1. La$_{4}$ThTi$_{2}$O$_{12}$ (space group C2/m), (11$\bar{2}$) face: r²SCAN E$_{vac}$ − E$_{VBM}$ 5.54 eV
2. RbGdPdO$_{3}$ (space group C2/m), (001) face: r²SCAN E$_{vac}$ − E$_{VBM}$ 1.96 eV
3. barium gallate (space group Pmmn), (010) face: r²SCAN E$_{vac}$ − E$_{VBM}$ 1.95 eV
4. MgBeSe2 (space group I-42d), (102) surface: r²SCAN E$_{vac}$ − E$_{VBM}$ 6.33 eV
5. CoAs$_{2}$O$_{6}$ (space group P$\bar{3}$1m), (10$\bar{1}$2) face: r2SCAN+U+rVV10 E$_{vac}$ − E$_{VBM}$ 7.42 eV
6. BaUO3 (space group Pnma), (100) surface: r2SCAN+rVV10 E$_{vac}$ − E$_{VBM}$ 2.93 eV
7. 2H-MoTe2 (space group P63/mmc), (0001) surface: r2SCAN+rVV10 E$_{vac}$ − E$_{VBM}$ 5.05 eV [measured: ionisation energy = 4.9 eV ((0001) face, photoemission)]
8. CuGaGeTe$_{4}$ (space group I$\bar{4}$), (100) face: r²SCAN E$_{vac}$ − E$_{VBM}$ 4.71 eV
9. BaMg$_{2}$N$_{2}$ (space group P$\bar{3}$m1), (10$\bar{1}$1) face: r²SCAN E$_{vac}$ − E$_{VBM}$ 2.54 eV
10. Cd$_{5}$In$_{2}$Te$_{8}$ (space group I$\bar{4}$m2), (100) face: r2SCAN+rVV10 E$_{vac}$ − E$_{VBM}$ 5.53 eV
11. MgZn$_{4}$Te$_{5}$ (space group P3m1), (11$\bar{2}$0) face: r²SCAN E$_{vac}$ − E$_{VBM}$ 5.59 eV
12. SnGeO4 (space group P21/c), (11-1) surface: r²SCAN E$_{vac}$ − E$_{VBM}$ 7.93 eV
13. raspite (lead tungstate), (001) face: r2SCAN+rVV10 E$_{vac}$ − E$_{VBM}$ 6.69 eV
14. Tl$_{2}$HfSe$_{3}$ (space group P2$_{1}$/m), (001) face: r2SCAN+rVV10 E$_{vac}$ − E$_{VBM}$ 4.30 eV
15. Li$_{4}$WO$_{5}$ (space group I4), (110) face: r²SCAN E$_{vac}$ − E$_{VBM}$ 5.87 eV
16. Bi2In4S9 (space group P21/m), (101) surface: r2SCAN+rVV10 E$_{vac}$ − E$_{VBM}$ 5.41 eV
17. KCuZrS3 (space group Cmcm), (010) surface: r2SCAN+rVV10 E$_{vac}$ − E$_{VBM}$ 2.16 eV
18. Lu$_{2}$UO$_{6}$ (space group Immm), (110) face: r²SCAN E$_{vac}$ − E$_{VBM}$ 6.60 eV
19. Mg$_{2}$Al$_{2}$Se$_{5}$ (space group P$\bar{3}$m1), (0001) face: r2SCAN+rVV10 E$_{vac}$ − E$_{VBM}$ 5.18 eV
20. BeAl$_{2}$SiN$_{4}$ (space group Pc), (010) face: r2SCAN+rVV10 E$_{vac}$ − E$_{VBM}$ 5.78 eV
21. Sr$_{3}$Ga$_{2}$As$_{4}$ (space group C2/c), (10$\bar{1}$) face: r2SCAN+rVV10 E$_{vac}$ − E$_{VBM}$ 3.86 eV
22. tetragonal scheelite bismuth vanadate, (001) face: r2SCAN+rVV10 E$_{vac}$ − E$_{VBM}$ 7.46 eV
23. Fe$_{11}$O$_{12}$ (space group P$\bar{1}$), (20$\bar{1}$) face: r2SCAN+U+rVV10 E$_{vac}$ − E$_{VBM}$ 4.10 eV
24. GdAgSe2 (space group R-3m), (0001) surface: r²SCAN E$_{vac}$ − E$_{VBM}$ 5.14 eV